Simulation summary

Q: What does r2SCAN with HSE06 band edges give for Ta2C on InGaP2(110) (remark: this method failed its lab check)?
A: The barrier height ΦBn is 0.61 eV and the barrier height ΦBp is 1.13 eV.

Q: What does HSE06 + spin-orbit coupling give for an Al0.9375In0.0625N/Ga0.25Al0.75N heterostructure, (0001) orientation, at the in-plane lattice constant of GaN?
A: The Ec(Al0.75Ga0.25N) - Ec(In0.0625Al0.9375N) is -0.053 eV, the calculated bandgap of Al0.9375In0.0625N is 4.718 eV and the calculated bandgap of Ga0.25Al0.75N is 4.544 eV.

Q: What does r2SCAN+rVV10 give for Im-3m Nb(110) on a Pmn2_1 Cu3AsS4(010) substrate (remark: this method failed a lab check: work of separation)?
A: The work of separation W_sep is 3.68 J/m2.

Q: What does r2SCAN+rVV10 give for I4/m Ti4O5(001) on an Im-3m Cr(100) substrate?
A: The work of separation W_sep is 3.76 J/m2, the closest atomic contact across the interface is 2.00 angstrom and the work function difference (Ti4O5 minus Cr) is -1.72 eV.

Q: What does r2SCAN+rVV10 with HSE06 band edges give for F-43m YNiSb(110)/Fddd RuAl2(111)?
A: The Ev(YNiSb) - Ev(RuAl2) is -0.65 eV and the Ec(YNiSb) - Ec(RuAl2) is -0.85 eV.

Q: What does r2SCAN+rVV10 give for TiO2(001) (anatase structure) covered by Pd(001)?
A: The interfacial spacing d is 1.72 angstrom.

Q: What does r2SCAN+rVV10 give for Fm-3m PtSn2(111) on an I4/mmm K2HgO2(001) substrate (remark: this method failed a lab check: work of separation)?
A: The work of separation W_sep is 0.35 J/m2.

Task: estimate the r2SCAN+rVV10 with HSE06 band edges result for I-42d MgSiAs2(001)/Fm-3m NiO(100).
Answer: Ev(MgSiAs2) - Ev(NiO) 1.33 eV and Ec(MgSiAs2) - Ec(NiO) -1.54 eV

Q: What does r2SCAN+rVV10 with HSE06 band edges give for Fd-3m Bi2Ir2O7(100) on R-3c Cr2O3(01-12) (remark: this method failed a lab check: a barrier's change between two metals on one substrate)?
A: The barrier height ΦBn is 2.26 eV and the barrier height ΦBp is 2.29 eV.

Task: estimate the r2SCAN+rVV10 result for P-4m2 InGaP2(001) [zincblende (100)] on a P4_2/nmc ZrO2(001) substrate.
Answer: work of separation W_sep 0.60 J/m2, closest atomic contact across the interface 1.93 angstrom and interface dipole 0.53 eV

Q: What does r2SCAN+rVV10 give for ZrSiO4(101) (zircon type) covered by Al(001) (remark: this method failed its lab check)?
A: The work of separation W_sep is 1.34 J/m2, the Wad (capped at 2γ_metal) is 1.34 J/m2 and the wetting angle is 83 deg.

Task: estimate the r2SCAN+rVV10 result for F-43m CdSe(100)/F-43m GaSb(100), lattice match 2 (remark: this method missed its lab check).
Answer: Ec(CdSe) - Ec(GaSb) -0.47 eV